With HSE06, we obtain for Sm₃AgSiS₇ in P6₃ (remark: 4f moments left out) a net magnetic moment of 0.00 μB/atom.
With HSE06, we obtain for the potassium copper oxide KCuO in I4/mmm a calculated band gap of 2.90 eV.
Calculations on the strontium tin oxide SrSnO₂ in Pmmn (scheme: MBD-FI, parts: layers) with HSE06+TS (on r²SCAN+rVV10's structures) yield an exfoliation energy in HSE06+TS of 40.0 meV/Å².
Calculations on the Gd-Hg compound GdHg₂ in P6/mmm with r2SCAN (remark: the magnetic order is undecided) yield a largest atomic moment of 7.33 μB, a magnetisation of 0.00 T, a size of the spin polarisation at Fermi level of 0.00 % and a lead of parallel spins over the best other order of -3 meV per magnetic atom.
Calculations on Mn₁₆GeSi₁₅O₄₈ in P1 with r²SCAN+U yield a Debye mean of the sound speeds of 3.93 km/s, a highest sound speed in any direction of 8.16 km/s, a lowest sound speed in any direction of 3.02 km/s, an acoustic impedance of a polycrystal of 24.6 MRayl and a least lattice thermal conductivity at 300 K by Cahill's model of 1.22 W/(m K).
With PBEsol, we obtain for the yttrium tantalum nitride YTa₂N₄ in Cmcm (compare: mixture) a volume in PBEsol of 11.49 Å³ per atom and a formation energy in PBEsol of -1.488 eV per atom.
With r²SCANh, we obtain for Bi17In6AlO36 in P1 a calculated least direct gap of 3.12 eV, a calculated band gap with spin-orbit coupling of 2.81 eV and a density of 8.28 g/cm³.
Calculations on Hᵢ in Ho-Ni-Hg compound HoNiHg in P6̄2m with r2SCAN (remark: 4f moments left out) yield a binding energy of one added H atom of 0.84 eV, a volume that one added H atom takes up of 1.8 Å³ and a change of the cell's net moment with one H atom added of 0.00 μB.